Simulation summary

Within DFT-HSE06, a defect pair of substitutional niobium on the zirconium site and substitutional strontium on the zirconium site in monoclinic zirconium dioxide (charge -2, spin 1/2, about C1 symmetry, nucleus: Zr with 7 O at 1.99 to 2.31 Å, 3.92 Å from the atom with the most spin) (remark: hardly checked against measurements for such a metal; the isotropic part lacks core polarization) is found to have a ⁹¹Zr anisotropic hyperfine coupling constant b (A∥ = a + 2b) of 0.71 MHz.
Within PBEsol on HSE06 geometries, a defect pair of substitutional gallium on the hafnium site and substitutional lanthanum on the hafnium site in ordered Hf0.5Zr0.5O2 (Pc) (polar orthorhombic phase, Hf and Zr in alternate (001) planes, charge -1, spin 1/2, about C1 symmetry, nucleus: Zr with 7 O at 2.05 to 2.24 Å, 2.24 Å from the atom with the most spin) (remark: this charge is never the stable one; the isotropic part lacks core polarization) is found to have a ⁹¹Zr anisotropic hyperfine coupling constant b (A∥ = a + 2b) of 0.38 MHz.